Simulation summary

## triclinic CsS2SeTi [P-1, #2], (110) slab, slab thickness = 10.3 Å
hybrid DFT (HSE06) results
VBM depth below vacuum: 4.44 eV

## InAlN2 [Pna21], (100) surface, 8.6 Å film
hybrid DFT (HSE06) results
VBM depth below vacuum: 5.91 eV